Simulation summary

Within r²SCAN molecular dynamics, the recoil ejection of W from the surface of W(110) + 0.5 ML O (3-fold hollow, 2×1) (outward normal kick of 11.22 eV, W site with 10 W-W and 1 W-O bonds to the surface, 1.20 Å down from the uppermost atom, 1.13 nm² surface cell at 0 K, one trajectory) is found to have a force on W at 16.01 fs (positive back toward the surface) of 4.62 eV/Å, a force on W at 33.68 fs (positive back toward the surface) of 2.98 eV/Å, a force on W at 51.68 fs (positive back toward the surface) of 3.26 eV/Å, a force on W at 72.68 fs (positive back toward the surface) of 2.39 eV/Å, a force on W at 96.68 fs (positive back toward the surface) of 2.09 eV/Å and a force on W at 123.68 fs (positive back toward the surface) of 2.92 eV/Å.